* the reaction BH2F* → BH2* + F* on Rh(100): rev-vdW-DF2 (remark: not checked against measurements) reaction energy (each species adsorbed separately) -1.40 eV
* reaction W((CH3)3CN)2(N(CH3)2)2* → W((CH3)3CN)2(N(CH3)2)* + N(CH3)2* on Si-terminated tetragonal WSi2(112): optB88-vdW//rev-vdW-DF2 (remark: this method puts whole depositions too far uphill) reaction energy (each species adsorbed separately) -1.04 eV
* SiH₂* dissociation to SiH* + H* on the CoSi₂(110) surface exposing both Co and Si: RPBE//rev-vdW-DF2 (remark: not checked against measurements) reaction energy (each species adsorbed separately) -0.40 eV
* the reaction Al(CH3CH(CH2)CH3)3* → Al(CH3CH(CH2)CH3)2* + CH3CH(CH2)CH3* on Al-terminated Ni2Al3(10-11): rev-vdW-DF2 (remark: this method puts whole depositions too far uphill) reaction energy (each species adsorbed separately) -0.86 eV
* elementary step *N₂H₄ → 2 *NH₂ on Mo(321) in the presence of 3.0 preadsorbed (CH₃)₃CN species per nm², simulation cell of 1.67 nm² in the surface plane: r²SCAN+rVV10//rev-vdW-DF2 (remark: not checked against measurements; the layer has a lower arrangement that the search missed; the search may have missed a lower arrangement of the layer) reaction energy (each species adsorbed separately) -3.62 eV
* NH₃* + O* → NH₂* + OH* step on the (111) surface of Pt: rev-vdW-DF2 (remark: not checked against measurements) reaction energy (each species adsorbed separately) 0.59 eV
* SiF₂I₂* dissociation to SiF₂I* + I* on the Ti₅Si₃(0001) surface exposing both Si and Ti: rev-vdW-DF2 (remark: not checked against measurements; the program warned about an electronic state; an adsorbate has partly split) reaction energy (each species adsorbed separately) -1.88 eV
* β-Si₃N₄(0001) slab with 6.0 NH₂ and 6.0 NH surface sites per nm², reaction N-H* + Al2Me6 → N-Al2Me5* + CH4 (first ligand exchange), periodic cell with a 1.50 nm² cross section: RPBE//r²SCAN+rVV10 (remark: not checked against measurements) reaction energy (from the separated reactants to the separated products) -0.17 eV, reaction energy (from the separated reactants to the separated products, at the best site found) -0.94 eV, reaction energy (from the separated reactants to the adsorbed products, before desorption) -0.09 eV, desorption energy of the gaseous product -0.08 eV